Formula; Symmetry; Functional; Result
Ca-Pd-Au-Ga compound CaPdAu2Ga4; R-3m; r²SCAN; "bare Drude plasma energy 6.45 eV; lowest bare plasma energy over all polarisations 2.63 eV; lowest-energy plasmon 12.31 eV; plasmonic quality factor −ε_1/ε_2 at 633 nm 0.49; percentage of solar radiation absorbed by an opaque slab 27 %; visible light transmittance of a 10 nm film 20 %"
Ba2AgGa4Ge3; P-4m2; r²SCAN; "bare Drude plasma energy 3.60 eV; lowest bare plasma energy over all polarisations 1.50 eV; lowest-energy plasmon 12.17 eV; plasmonic quality factor −ε_1/ε_2 at 633 nm 0.08; percentage of solar radiation absorbed by an opaque slab 40 %; visible light transmittance of a 10 nm film 22 %"
Nb-W compound NbW2; I4/mmm; r²SCAN; "bare Drude plasma energy 6.87 eV; lowest bare plasma energy over all polarisations 6.43 eV; lowest-energy plasmon 15.02 eV; plasmonic quality factor −ε_1/ε_2 at 633 nm 0.10; percentage of solar radiation absorbed by an opaque slab 36 %; visible light transmittance of a 10 nm film 20 %"
Cu-Ag compound Cu2Ag; I4/mmm; r²SCAN; "bare Drude plasma energy 8.65 eV; lowest bare plasma energy over all polarisations 8.16 eV; plasmonic quality factor −ε_1/ε_2 at 633 nm 2.2; percentage of solar radiation absorbed by an opaque slab 17 %; visible light transmittance of a 10 nm film 43 %; bandwidth of hyperbolic dispersion 0.00 eV"
copper monotelluride; C2/m; r²SCAN; "bare Drude plasma energy 4.47 eV; lowest bare plasma energy over all polarisations 3.14 eV; lowest-energy plasmon 3.13 eV; transparency window width above the plasmon energy 0.00 eV; plasmonic quality factor −ε_1/ε_2 at 633 nm 0.66; percentage of solar radiation absorbed by an opaque slab 50 %"
V-Ru-Ir compound V6RuIr; Amm2; r²SCAN; "bare Drude plasma energy 4.70 eV; lowest bare plasma energy over all polarisations 4.39 eV; lowest-energy plasmon 11.12 eV; plasmonic quality factor −ε_1/ε_2 at 633 nm 0.07; percentage of solar radiation absorbed by an opaque slab 35 %; visible light transmittance of a 10 nm film 14 %"
Cu3Au; Pmmn; r²SCAN; "bare Drude plasma energy 7.92 eV; lowest bare plasma energy over all polarisations 7.26 eV; plasmonic quality factor −ε_1/ε_2 at 633 nm 0.85; percentage of solar radiation absorbed by an opaque slab 23 %; visible light transmittance of a 10 nm film 32 %; bandwidth of hyperbolic dispersion 0.00 eV"
Nb-Ni-Al compound Nb3Ni6Al2; Im-3m; r²SCAN; "bare Drude plasma energy 3.47 eV; lowest-energy plasmon 16.22 eV; plasmonic quality factor −ε_1/ε_2 at 633 nm 0.05; percentage of solar radiation absorbed by an opaque slab 36 %; visible light transmittance of a 10 nm film 15 %; ⟨ε_2^inter⟩ (800–2500 nm) 48"